Simulation summary

r²SCAN with the RPA's correction predicts that a neutral Sr vacancy in KSr2Ir6Si6 (space group Fmmm) has an energy of a vacancy of Sr with the RPA's correction of 3.74 eV.